First-principles data

Crystal; System; Method; Remark; Result
clean (0001) facet of Co; "reaction C4H7O* + H2O → butanal + OH* at a full inhibitor layer of butanal (bound by butanal → C4H7O* + ½ H2; 6.1 per nm²), 1.47 nm² of surface per supercell"; RPBE//r2SCAN+rVV10; r2SCAN+rVV10 missed its lab check on layers' densities and losses; "reaction energy (from the separated reactants to the adsorbed products) 1.74 eV; reaction energy (from the separated reactants to the separated products, with the surface annealed) -0.93 eV"
TiN(111), with a full layer of O in the places of the next N, and H on one O in three, carrying the product of O-H* + Ru(EtCp)(NC4H4) → O-Ru(EtCp)* + pyrrole; reaction Ru(EtCp)* + H2 → RuH* + EtCpH, 0.93 nm² of surface per supercell; r2SCAN+rVV10; "not checked against measurements; the precursor's own reaction is doubtful"; reaction energy (from the separated reactants to the separated products) 2.76 eV
clean (111) facet of Cu; "reaction [C2H4S2]H* + HfCl4 → [C2H4S2]HfCl3* + HCl at a full inhibitor layer of 1,2-ethanedithiol (bound by ethanedithiol → C2H5S2* + ½ H2; 6.1 per nm²), 1.48 nm² of surface per supercell"; optB88-vdW//r2SCAN+rVV10; not checked against measurements; reaction energy (from the separated reactants to the adsorbed products) -0.18 eV
clean (111) facet of Ir; "reaction MoCl5 → MoCl4* + Cl* at a full inhibitor layer of (dimethylamino)trimethylsilane (bound by SiMe3(NMe2) → SiC5H14N* + ½ H2; 1.9 per nm²), 1.59 nm² of surface per supercell"; rev-vdW-DF2//r2SCAN+rVV10; "not checked against measurements; the inhibitors move aside, over an unknown barrier"; reaction energy (from the separated reactants to the adsorbed products) -2.13 eV
hydroxylated monoclinic HfO2(-111) slab with a terminal OH density of 2.3 nm⁻² and a bridging OH density of 2.3 nm⁻²; reaction O-H* + MoOCl4 → O-MoOCl3* + HCl, 1.31 nm² of surface per supercell; r2SCAN+rVV10; not checked against measurements; reaction energy (from the separated reactants to the separated products) -1.03 eV
OH-terminated a-MoO3 (4.1 OH/nm²) as a model for molybdenum native oxide; reaction O-H* + Ru(PhEt)(Et-chd) → O-Ru(PhEt)(Et-chd·H)* (Ru(PhEt)(Et-chd) = (1-ethyl-1,4-cyclohexadiene)(ethylbenzene)ruthenium), 1.46 nm² of surface per supercell; optB88-vdW//r2SCAN+rVV10; "not checked against measurements; one patch of a glass that a learned potential made"; reaction energy (from the separated reactants to the adsorbed products, with the surface annealed) -1.95 eV
amorphous SiO2 with 4.1 F per nm²; reaction MoOCl4 → MoOCl3* + Cl*, 1.45 nm² cell; HSE06-D3(BJ)//r2SCAN+rVV10; "not checked against measurements; one patch of a glass that a learned potential made; the slab has a lower form"; reaction energy (from the separated reactants to the adsorbed products) -1.11 eV
Ge(100)-(2×1), with one H on each dimer atom; reaction Ge-H* + MoF6 → Ge-MoF5* + HF, 1.28 nm² cell; rev-vdW-DF2//r2SCAN+rVV10; "not checked against measurements; the path was followed in a higher electronic state"; "reaction energy (from the separated reactants to the adsorbed products) -0.29 eV; desorption energy of the gaseous product 0.40 eV"
OH/H-terminated Si0.5Ge0.5(100) (Si-OH and Ge-H on every dimer, alternating from side to side along the row); reaction Ge-H* + MoOCl4 → Ge-MoOCl3* + HCl, 1.22 nm² of surface per supercell; HSE06-D3(BJ)//r2SCAN+rVV10; "not checked against measurements; one random arrangement of the alloy"; "reaction energy (from the separated reactants to the adsorbed products) -1.32 eV; reaction energy (from the separated reactants to the separated products) -1.31 eV; desorption energy of the gaseous product 0.01 eV"
disordered RuO2 layer on Ru(0001), with 3.8 OH per nm² (a model of ruthenium's native oxide); "reaction C4H9S* + H2 → BuSH + H* at a full inhibitor layer of butanethiol (bound by BuSH + OH* → C4H9S* + H2O; 3.8 per nm²), 1.57 nm² cell"; optB88-vdW//r2SCAN+rVV10; "r2SCAN+rVV10 missed its lab check on layers' densities and losses; its electronic state is in doubt; one patch of a glass that a learned potential made; other bonds change too"; reaction energy (from the separated reactants to the separated products) 1.85 eV
wurtzite CoO(0001) with 5.7 bridging OH per nm² (a model of native cobalt oxide); reaction Ru(acac)2(CO)2 → Ru(acac)(CO)2* + acac* (Ru(acac)2(CO)2 = bis(acetylacetonato)dicarbonylruthenium), 1.40 nm² of surface per supercell; HSE06-D3(BJ)//r2SCAN+rVV10; not checked against measurements; reaction energy (from the separated reactants to the adsorbed products, with the surface annealed) -1.38 eV
clean (100)-oriented TiC surface; reaction Hf(NMe2)4 → Hf(NMe2)3* + NMe2* (Hf(NMe2)4 = tetrakis(dimethylamido)hafnium), 1.21 nm² of surface per supercell; RPBE//r2SCAN+rVV10; not checked against measurements; reaction energy (from the separated reactants to the adsorbed products, with the surface annealed) 1.26 eV
4H-SiC(0001) surface with each outermost Si atom capped by a single H; reaction Si-H* + Hf(NEtMe)4 → Si-Hf(NEtMe)3* + HNEtMe (Hf(NEtMe)4 = tetrakis(ethylmethylamido)hafnium), 1.56 nm² of surface per supercell; HSE06-D3(BJ)//r2SCAN+rVV10; "not checked against measurements; on the hexagonally stacked one of this polytype's two terraces"; "reaction energy (from the separated reactants to the adsorbed products) -0.25 eV; reaction energy (from the separated reactants to the separated products) 0.26 eV; reaction energy (from the separated reactants to the separated products, with the surface annealed) -0.11 eV; desorption energy of the gaseous product 0.50 eV"
bare c-TaN(100) (distorted); "reaction C4H12NSi* + NH3 → C4H14N2Si + H* at a full inhibitor layer of bis(dimethylamino)dimethylsilane (bound by SiMe2(NMe2)2 → SiC4H12N* + C2H6N*; 1.3 per nm²), 1.54 nm² of surface per supercell"; rev-vdW-DF2//r2SCAN+rVV10; "r2SCAN+rVV10 missed its lab check on layers' densities and losses; a structure isn't fully relaxed; its electronic state is in doubt; the ideal slab's distortion is peculiar to this cell"; reaction energy (from the separated reactants to the separated products) 1.20 eV
clean (0001) facet of Ru; "reaction Ru(tmm)(CO)3 → Ru(tmm)(CO)2* + CO* (Ru(tmm)(CO)3 = tricarbonyl(trimethylenemethane)ruthenium) at a full inhibitor layer of 1,3-diisopropylimidazol-2-ylidene (bound by IiPr → C9H15N2* + ½ H2; 1.9 per nm²), less one molecule per cell,, 1.57 nm² of surface per supercell"; rev-vdW-DF2//r2SCAN+rVV10; not checked against measurements; reaction energy (from the separated reactants to the adsorbed products) -3.60 eV
hexagonal La2O3(0001) surface with a hydroxyl density of 10.0 OH/nm²; "reaction MoCl5 → MoCl4* + Cl* at a full inhibitor layer of butanethiol (bound by BuSH + OH* → C4H9S* + H2O; 5.8 per nm²), less one molecule per cell,, 1.20 nm² of surface per supercell"; optB88-vdW//r2SCAN+rVV10; "not checked against measurements; other bonds change too; the inhibitors move aside, over an unknown barrier; the slab has a lower form; the surface has many forms, and lower ones may exist"; reaction energy (from the separated reactants to the adsorbed products) -0.44 eV